DFT results

Calculations on a substitutional silver impurity at the nickel site (Ag_Ni) in Ti2Ni [Fm-3m, no. 225] (substitution level 1/8) with PET-OMat-S (machine-learned potential) yield a substitution energy of 1.68 eV.
With PBEsol, we obtain for a substitutional niobium impurity at the tungsten site (Nb_W) (site 2 of 3) in MoW3S8 [Pmm2, no. 25] (substitution level 1/6) (remark: doubtful: it includes the strain energy of another functional's geometry) a substitution energy of -0.61 eV.
Calculations on H substituting for O (3-fold site) in MgZnGe2O6 [R3] (1 in 24) with r2SCAN yield a substitution energy of 6.09 eV.
With SevenNet-l3i5 (machine-learned potential), we obtain for a substitutional chlorine impurity at the oxygen site (Cl_O) (site 3 of 4) in Ir3CaSrO8 [R3m, no. 160] (substitution level 1/16) a substitution energy of 2.03 eV.
With SevenNet-0 (machine-learned potential), we obtain for a substitutional germanium impurity at the silicon site (Ge_Si) in Zr3Si3N8 [R3, no. 146] (substitution level 1/6) a substitution energy of 1.78 eV.
With LDA, we obtain for a substitutional antimony impurity at the selenium site (Sb_Se) (next to 3 Nb) in WNbS2Se2 [P3m1, no. 156] (substitution level 1/8) (remark: doubtful: it includes the strain energy of another functional's geometry) a substitution energy of 1.46 eV.
With PBEsol, we obtain for Cu substituting for Ag in Cs2YAgCl6 [Fm-3m] (1 in 4) (remark: doubtful) a substitution energy of 0.31 eV.
Calculations on a substitutional mercury impurity at the indium site (Hg_In) in InSc2Y2N5 [R3m, no. 160] (substitution level 1/4) with r2SCAN (remark: doubtful) yield a substitution energy of 3.63 eV.
With PBEsol, we obtain for a substitutional copper impurity at the gold site (Cu_Au) in gold diantimonide (AuSb2) [Pa-3, no. 205] (substitution level 1/8) a substitution energy of 0.39 eV.
With PBE, we obtain for a substitutional nitrogen impurity at the oxygen site (N_O) in cubic argentous oxide (substitution level 1/8) a substitution energy of 2.95 eV.
With PBEsol, we obtain for a substitutional hafnium impurity at the niobium site (Hf_Nb) in NbTaVC3 [P3m1, no. 156] (substitution level 1/4) (remark: doubtful: the cells may differ in a second way, such as a distortion that only some of them made, so their differences needn't come from the stated change) a substitution energy of -0.73 eV.
With PBEsol, we obtain for a substitutional sulfur impurity at the nitrogen site (S_N) in Al2NP [P3m1, no. 156] (substitution level 1/9) (remark: doubtful) a substitution energy of 0.26 eV.
With LDA, we obtain for a substitutional iodine impurity at the selenium site (I_Se) (next to 3 W) in MoWSe2Te2 [P3m1, no. 156] (substitution level 1/8) (remark: doubtful: it includes the strain energy of another functional's geometry) a substitution energy of 1.19 eV.
With LDA, we obtain for a substitutional antimony impurity at the zinc site (Sb_Zn) in ZnHgTe2 [R3m, no. 160] (substitution level 1/7) (remark: doubtful) a substitution energy of 1.85 eV.
Calculations on a substitutional platinum impurity at the nickel site (Pt_Ni) (site 3 of 3) in NiCuS2 [P3m1, no. 156] (substitution level 1/9) with PBE (remark: doubtful: it includes the strain energy of another functional's geometry) yield a substitution energy of 0.43 eV.
With SevenNet-l3i5+D3(BJ) (machine-learned potential), we obtain for a substitutional phosphorus impurity at the sulfur site (P_S) in 1T-SnSSe (substitution level 1/9) a substitution energy of 1.53 eV.
Calculations on a substitutional zinc impurity at the nickel site (Zn_Ni) (site 5 of 8) in Ni8GeSi3 [Pm, no. 6] (substitution level 1/16) with PBEsol yield a substitution energy of 1.34 eV.
Calculations on a substitutional silicon impurity at the aluminum site (Si_Al) in AlTaTiC [P-3m1, no. 164] (substitution level 1/8) with PBEsol yield a substitution energy of -0.28 eV.
Calculations on substitutional hafnium (Hf_Ti) in α-titanium (substitution level 1/36) with PBE yield a substitution energy of 0.16 eV.
With LDA, we obtain for a substitutional phosphorus impurity at the sulfur site (P_S) (site 1 of 7) in Mo2W2S7Te [P3m1, no. 156] (substitution level 1/21) (remark: doubtful: it includes the strain energy of another functional's geometry) a substitution energy of 1.70 eV.
With PBEsol, we obtain for a substitutional tin impurity at the aluminum site (Sn_Al) (site 3 of 5) in Al4Ag [P-6m2, no. 187] (substitution level 1/32) a substitution energy of 0.63 eV.
Calculations on a substitutional bromine impurity at the sulfur site (Br_S) (site 1 of 2) in tungsten sulfide selenide (WSeS) [C2/m, no. 12] (substitution level 1/8) with LDA (remark: doubtful: it includes the strain energy of another functional's geometry) yield a substitution energy of 1.76 eV.
Calculations on a substitutional tin impurity at the indium site (Sn_In) in GaAlIn2As3Sb [Pmm2, no. 25] (substitution level 1/8) with PBEsol (remark: doubtful) yield a substitution energy of 0.84 eV.
With PBE, we obtain for a substitutional strontium impurity at the potassium site (Sr_K) in KO3Cl phase II (substitution level 1/7) (remark: doubtful: it includes the strain energy of another functional's geometry) a substitution energy of 0.36 eV.
Calculations on a substitutional lead impurity at the indium site (Pb_In) in wurtzite indium mononitride [P6_3mc, no. 186] (substitution level 1/18) with rev-vdW-DF2 (remark: doubtful: it includes the strain energy of another functional's geometry) yield a substitution energy of 1.65 eV.
Calculations on a substitutional indium impurity at the titanium site (In_Ti) in rutile titanium(IV) oxide [P4_2/mnm, no. 136] (biaxial ε∥ = +1.2% on (001), doping level 1/8) with LDA (remark: doubtful: it includes the strain energy of another functional's geometry) yield a substitution energy of 6.48 eV.
With LDA, we obtain for a substitutional niobium impurity at the tungsten site (Nb_W) in MoWS2Se2 [P3m1, no. 156] (substitution level 1/4) (remark: doubtful: it includes the strain energy of another functional's geometry) a substitution energy of -0.83 eV.
With LDA, we obtain for a substitutional zinc impurity at the gallium site (Zn_Ga) in gallium(III) antimonide (GaSb) [R3m, no. 160] (biaxial ε∥ = -1.5% on (111), doping level 1/16) (remark: doubtful: it includes the strain energy of another functional's geometry) a substitution energy of 0.28 eV.
Calculations on a substitutional tungsten impurity at the niobium site (W_Nb) (next to 4 C and 1 N) in Cr2Nb2CN [P4mm, no. 99] (substitution level 1/8) with SevenNet-0 (machine-learned potential) yield a substitution energy of 1.30 eV.
With r2SCAN+D3(BJ), we obtain for a substitutional bismuth impurity at the selenium site (Bi_Se) in SnZrS2Se2 [P2/m, no. 10] (substitution level 1/8) a substitution energy of 1.62 eV.
Calculations on a substitutional bismuth impurity at the germanium site (Bi_Ge) in SrLi2GeS4 [I-42m, no. 121] (biaxial ε∥ = +0.8% on (001), doping level 1/4) with LDA yield a substitution energy of 2.24 eV.
With PET-OMat-S+D3(BJ) (machine-learned potential), we obtain for a substitutional phosphorus impurity at the selenium site (P_Se) in TiZrS3Se [P3m1, no. 156] (substitution level 1/4) a substitution energy of 1.70 eV.